Q: What does PBE0-D3(BJ)//ωB97X-D3(BJ) give for gaseous Ru(NH2NH)Cl3?
A: The energy of the singlet relative to the triplet is 16.1 kJ/mol and the energy of the quintet relative to the triplet is 39.0 kJ/mol.

Q: What does r2SCAN give for a periodically ordered alloy containing 1 Pd_Ru per 16 Ru lattice sites in ruthenium (Ru) (space group P63/mmc) (neutral Ru15Pd cell of symmetry P-6m2, in tension along [0001], other stresses relaxed) (remark: run without spin, though a magnetic state lies lower at the highest stress)?
A: The distance between the Ru-Ru neighbours that the load stretches most (at 10% tensile strain) is 2.913 Å, the distance between the Ru-Ru neighbours that the load stretches most (at 12.5% tensile strain) is 3.034 Å, the distance between the Ru-Ru neighbours that the load stretches most (at 15% tensile strain) is 3.122 Å and the distance between the Ru-Ru neighbours that the load stretches most (at 17.5% tensile strain) is 3.202 Å.

Task: estimate the PBEsol result for equiatomic iron-cobalt (CoFe) (space group Pm-3m) (in tension along [110], other stresses relaxed).
Answer: magnetic moment (per 2-atom cell, at 12.5% tensile strain) 4.46 μB

Q: What does HSE06 give for an In vacancy near the heterointerface of In0.5Ga0.5As grown pseudomorphically on InP(001) (2.2 Å into the In0.5Ga0.5As from interface 1, at a site bonded to 4 As) (remark: one site in one model; the defect moves or rebonds away from this site)?
A: The net spin moment (charge state 0) is 1 μB, the shortest distance across the vacancy, As-As (charge state 0) is 2.50 Å and the largest Hirshfeld spin of one atom, on Ga (charge state 0) is 0.34 μB.

Task: estimate the PBE0-D3(BJ) on r2SCAN+rVV10 geometries result for the reaction B-C + CH3OH → B-OCH3 + H-C of one molecule with one B-C bond in a-SiBCN (8 at.% H, Si28B24N54C8H10 supercell) (at one 1.42 Å bond picked for a low product, with the attacked B bonded to 1 N and 1 C, and the leaving C to 1 B and 2 Si at angles of 117° and 125° to the bond) (remark: the glass is a bond-switching model; this glass's gap and easiest reactions may be those of defects).
Answer: computed gap of the cell at Γ (before the molecule comes) 4.09 eV

Task: estimate the HSE06 result for polar orthorhombic (Pca21) HfO2 with La on 12.5% of the cation sites and compensating vacancies on 3.12% of the O sites, with the dopants filling adjacent cation planes in turn, normal to the polar phase's b axis (stress-free, Hf28La4O62 cell, single domain, axis 1 the long one and 3 along the polarization as counted from fluorite) (remark: not checked against measurements).
Answer: piezoelectric constant d33 -2.4 pm/V, piezoelectric constant d31 -4.4 pm/V, piezoelectric constant d32 -2.0 pm/V, piezoelectric constant d15 -6.2 pm/V, piezoelectric constant d24 3.6 pm/V and piezoelectric constant d33,f of a clamped film (along c) -4.15 pm/V

Q: What does r2SCAN on r2SCAN+rVV10 geometries give for a C atom (in C2H5Zn; bonded to 3 H and C) of the adsorbed product of the step O-H* + ZnEt2 → O-ZnEt* + C2H6 on hydroxylated m-HfO2(001) at a bridging OH coverage of 7.6 nm⁻² (coverage 0.95 per nm²) (remark: the product may have lower forms)?
A: The Bader charge of C (ground state) is 0.06 e, the Bader charge of C (with the core hole, counting its charge) is -1.06 e and the adsorbate's gain of Bader electrons with the core hole (which overstates the charge transfer) is 0.11.

Task: estimate the RPBE ΔSCF on r2SCAN+rVV10 geometries result for a surface Ti atom (bonded to 5 N, and to Cl of the adsorbate; 0.1 Å below the adsorbate-free surface's top heavy atom) beside the adsorbed product of the step AlMe2Cl → AlMeCl* + Me* on bare TiN(100) (coverage 0.86 per nm²) (remark: its lab check passed, but had no case like this; the program warned about the relaxation's electronic state; its calibration, in a metal, may not carry over; the product may have lower forms).
Answer: core-level Ti 2p3/2 binding energy (from the Fermi level, calibrated to one measured line) 454.87 eV

Task: estimate the DD-r2SCAN result for a vanadium-for-In substitution in zinc-blende indium phosphide (space group F-43m) (in its lowest form at each charge).
Answer: isotropic principal value of the elastic dipole (positive if it expands the crystal) (charge 0) -4.3 eV

Task: estimate the r2SCAN+rVV10//rev-vdW-DF2 result for *CF3 → *CF2 + *F over Rh(100) (remark: the same calculation in rev-vdW-DF2 missed its lab check).
Answer: activation barrier from the adsorbed reactant 0.36 eV

Q: What does PBEsol on HSE06 geometries give for the P(Si)–Ti(Si) pair in beta-silicon nitride (charge -2, spin 1/2, about C1 symmetry, nucleus: Ti with 4 N at 1.93 to 1.99 Å, part of the defect and with the most spin)?
A: The net spin on the atom (in its Voronoi cell) is 0.733 electrons.

Task: estimate the RPBE//r2SCAN+rVV10 result for the reaction Mn* + 2 Cl* + CF3COOH(g) → Mn vacancy + MnCl(CF3COO)(g) + HCl(g) at a top Mn atom (originally bonded to 5 Cl) on MnCl2(10-14) (1.58 nm² cell) (remark: r2SCAN+rVV10 missed its lab check on which materials etch).
Answer: overall reaction energy per atom removed 1.40 eV

Q: What does RPBE give for the Si(Ge)–O(i) pair in α-germanium (at the measured lattice, charge 0, Cs symmetry, local vibrational mode: the 3rd highest of 4, mainly a stretch of Ge-Si)?
A: The harmonic wavenumber (64-site cell, one k-point) is 413 cm-1.

Q: What does HSE06 ΔSCF on r2SCAN geometries give for a Zn atom (neighbours O at 1.91, 1.96, 2.04 and 2.05 Å; nearest metal Ga at 2.98 Å; 2.41 Å from the defect) at interstitial H (charge +1; as a hydroxyl; nearest metals Zn at 2.4 Å, Ga at 2.5 Å, In at 2.7 Å, Zn at 2.8 Å and Zn at 2.9 Å) in amorphous multicomponent oxide with In, Ga and Zn cations in a mole ratio of 1:2:1 (remark: not checked against measurements; a learned potential made the glass; without the cell's charged background, about 0.2 eV higher per unit of positive charge)?
A: The core-level Zn 2p binding-energy shift (relative to its element's mean in the defect-free film) is 0.97 eV.

Task: estimate the r2SCAN on r2SCAN+rVV10 geometries result for a surface Ta atom (bonded to 10 Ta, and to 2 C and W of the adsorbate; 0.1 Å above the adsorbate-free surface's top heavy atom) beside reacted W(CO)6 (split into C5O5W (on Ta) and CO (on Ta)) on pristine Ta(110) (coverage 0.81 per nm²) (remark: other products may be lower).
Answer: Bader charge of Ta (ground state) 0.66 e and Bader charge of Ta (with the core hole, counting its charge) -0.08 e

Q: What does r2SCAN+rVV10//rev-vdW-DF2 give for the reaction Co(tmeda)Cl2* → Co(tmeda)Cl* + Cl* on Si-terminated CoSi2(111) (tmeda: tetramethylethylenediamine) (remark: this method puts whole depositions too far uphill)?
A: The reaction energy (each species adsorbed separately) is -0.11 eV.

Q: What does r2SCAN give for ScN (space group Fm-3m) (in tension along [100], other stresses relaxed) (remark: past the first instability in r2SCAN)?
A: The shortest Sc-N distance (among the unstrained crystal's neighbours, at the highest stress) is 2.19 Å and the longest Sc-N distance (among the unstrained crystal's neighbours, at the highest stress) is 2.70 Å.

Q: What does LC-ωPBE-D3(BJ)/SMD//B3LYP-D4 give for the scission by aqueous OH⁻ of the Sn–N bond in a SnF3-NHSn(OH)3 cluster modeling the oxidized surface of tin nitride (3 further explicit waters, etchant at 1 mol/L, hydrolysis) (remark: this method missed its lab check; rough, as its top isn't a saddle; the metal has fewer neighbors than in many solids, so may react far more easily than its film; the metal may hold too few waters; ωB97M-V's barriers on metals are below measured ones; forms with a further bridge, which can be much lower, were left out)?
A: The Gibbs energy barrier at 25 °C (largest rise from the reactants or any minimum reached first) is 96.7 kJ/mol and the log10 of the Eyring rate per bond in s⁻¹ (25 °C, 1 mol/L of etchant) is -4.2.

Task: estimate the HSE06 on r2SCAN geometries result for an O atom (bonded to 2 In and 1 Zn; 3.64 Å from the defect) at interstitial H (charge +1; as a hydroxyl; nearest metals Zn at 2.3 Å, Zn at 2.4 Å, Zn at 2.8 Å, Zn at 2.8 Å and Zn at 2.8 Å) in a-In-Zn-O (cation ratio In:Zn = 1:5) (remark: such values missed their lab check; a learned potential made the glass).
Answer: quadrupole coupling C_Q of ¹⁷O 5.89 MHz

Q: What does r2SCAN+rVV10 give for a short-circuited Pt(001)/PbTiO3(001)/Pt(001) capacitor with a tetragonal P4mm film (17 cation planes thick, ending in PbO, fcc Pt strained to fit the film, abrupt single-domain model, with Ba in place of all the outermost cations at its top interface, polarized toward the top interface, planes counted from the interface that the polarization points away from) (remark: not checked against measurements)?
A: The density of states at the Fermi level in cation plane 13 is 1.7e-05 per eV per cation, the density of states at the Fermi level in cation plane 14 is 0.00076 per eV per cation, the density of states at the Fermi level in cation plane 15 is 0.00033 per eV per cation, the density of states at the Fermi level in cation plane 16 is 0.0070 per eV per cation and the density of states at the Fermi level in cation plane 17 is 0.018 per eV per cation.

Task: estimate the rev-vdW-DF2 on r2SCAN+rVV10 geometries result for one Cl2 molecule in amorphous SiO2 (OH/Si = 1/6, modeled as Si36O75H6) (at one cell's lowest site, centred 2.83 Å from the nearest atom of the undisturbed glass, closest contact Cl to O 2.58 Å) (remark: not checked against measurements; the glass is a bond-switching model).
Answer: solution energy (from the free gas, negative if bound) -0.34 eV

Task: estimate the ωB97M-V/SMD//B3LYP-D4 with no outer waters result for aqueous [Mn(C2H4NO2)(OH)(H2O)3] (distorted octahedral, sextet, ligand bound by 1 amine N and 1 carboxyl O; ligand, in any protonation state: glycinate).
Answer: intrinsic atomic orbital charge on Mn 1.41 e, intrinsic atomic orbital charge on the glycinate ligand -0.79 e, intrinsic atomic orbital charge on the hydroxide ligand -0.81 e, mean intrinsic atomic orbital charge per water ligand 0.07 e, intrinsic atomic orbital charge on the most positive H 0.428 e and spin population on Mn 4.78

Task: estimate the PBEsol result for a 3-atom Nb cluster on bare MgO(100) (lowest form found, unreacted with the surface) (remark: the same calculation in r2SCAN+rVV10 missed its lab check; the program warned about an electronic state).
Answer: binding energy per atom against free atoms (positive if bound) 4.34 eV

Task: estimate the HISS result for the V(Ga)–H(i) pair in zinc-blende gallium arsenide (net spin 1 μB at charge -1 and 0 μB at charge -2) (remark: such values missed their lab check).
Answer: vertical emission energy if radiative (electron capture at charge -1) 0.68 eV, vertical photoionization energy (electron release from charge -2) 1.29 eV, vertical emission energy if radiative (hole capture at charge -2) 0.43 eV and vertical photoionization energy (hole release from charge -1) 1.04 eV